Computed values

[r2SCAN+U] Nb9Cu6Pb6O (niobium copper lead oxide) (Immm, #71): B0 = 71 GPa
[r2SCAN meta-GGA] CdSiN2 (Pna21), neutral Cd vacancy, Cd-rich: energy of formation = 3.89 eV
[r2SCAN+U] Mn3MoO6 (R-3): ρ = 5.03 g/cm^3, energy relative to competing phases = 63 meV atom⁻¹
[r2SCAN+rVV10] Ge2P2Se6 (R-3): calculated Eg = 1.18 eV
[DFT (PBEsol)] LaCoAl intermetallic (C2/m, #12), (40-1) surface, NM calculation: vacuum work function = 3.06 eV
[r2SCAN meta-GGA] hexagonal Pd2Ge (P-62m), (10-11) surface: surface energy σ = 1.37 J/m²
[r2SCAN meta-GGA] WMo2B2 (tungsten molybdenum boride) (P4/mbm, #127): ρ = 11.56 g/cm^3, energy relative to competing phases = 54 meV atom⁻¹, E_coh per atom = 6.68 eV/atom, density of states at the Fermi level = 0.46 per eV per atom
[r2SCAN+rVV10] Pb2Ac2O7 (lead actinium oxide) (Fd-3m, #227): enthalpy of formation = -2.37 eV/atom
[r2SCAN+U] ZnFe2Se4O16 (P-1, #2): volume per atom = 16.6 Å3/atom
[r2SCAN meta-GGA] HfFeSi (hafnium iron silicide) (Pnma, #62): magnetization M = 0.67 μB/atom
[r2SCAN+rVV10] HfSc2Ge4Se9 (P-1, #2): B0 = 42 GPa
[r2SCAN meta-GGA] TaAs2 (C2/m), (10-1) surface: surface energy σ = 1.13 J/m²
[r2SCAN meta-GGA] Ni3Ga2Al intermetallic (P1, #1): volume per atom = 12.1 Å3/atom
[r2SCAN+rVV10] CdCm2Se4 (Fd-3m, #227): site magnetic moment (max.) = 6.74 Bohr magnetons, magnetization = 0.00 T, energy gain of the FM state over the most stable alternative spin configuration = -9 meV per magnetic atom
[r2SCAN+rVV10] SiBCP (11-20) (P3m1, #156): valence band maximum below the vacuum level = 5.52 eV
[r2SCAN meta-GGA] Lu2NiSi6 (lutetium nickel silicide) (C2/m, #12), hydrogen at an interstitial site (remark: in a cell of 18 atoms): binding energy (BE) of one additional H atom = -0.42 eV, volume occupied by a single inserted H atom = 0.9 Å3